First-principles data

We ran SG4 on K2GaBC2 (C2/m) and found that its enthalpy of formation is 0.5 eV per atom.
When LaMnCo₂ (R3̄m) is calculated with optB86b-vdW (remark: doubtful: it includes the strain energy of another functional's geometry), the enthalpy of formation is 0.1 eV per atom.
When Ba5Sb2P2 (Cc) is calculated with PBEsol, the enthalpy of formation is -1.1 eV per atom.
We ran mBEEF on Cd₄SSeTe₂ (R3m) (remark: doubtful: it includes the strain energy of another functional's geometry) and found that its enthalpy of formation is -0.6 eV per atom.
We ran PET-MAD-S 1.6 (machine-learned potential) on Sr₄CdHgAs₄ (Cm) and found that its enthalpy of formation is -1.1 eV per atom.
We ran r2SCAN on Sc₃YO₆ (R3̄) and found that its enthalpy of formation is -3.8 eV per atom.
We ran PET-OMAD-S (machine-learned potential) on Ba2CaAl2As4 (C2/m) and found that its enthalpy of formation is -1.0 eV per atom.
We ran SevenNet-0 (machine-learned potential) on La2Au2Zn4InGa (C222) and found that its enthalpy of formation is -0.5 eV per atom.
When Cu₄Zn₂Sn₂Se₇S (P1) is calculated with r2SCAN, the enthalpy of formation is -0.5 eV per atom.
We ran HSE06 on YInOSe2 (P4/nmm) and found that its enthalpy of formation is -1.9 eV per atom.
We ran r2SCAN on HfZr₂MoN₄ (I4/mmm) and found that its enthalpy of formation is -1.5 eV per atom.
We ran PBEsol on Ga₂AlAs₃ (Cmc2₁) and found that its enthalpy of formation is -0.3 eV per atom.
We ran PBEsol on Ag₅Pd (P6̄2m) and found that its enthalpy of formation is 0.0 eV per atom.
When Ta2Al3Sn (Fmmm) is calculated with HSE06, the enthalpy of formation is 0.0 eV per atom.
When ZnCd2HgSe4 (Pmm2) is calculated with r2SCAN, the enthalpy of formation is -0.6 eV per atom.
We ran r2SCAN on CaMg₂Al₂ (I4/mmm) and found that its enthalpy of formation is -0.1 eV per atom.